With PBE, we obtain for CoNiGeSi in Pmn21 (2 + 2 superlattice) an average distance d_avg from Co to the 10 nearest atoms of 2.527 angstrom.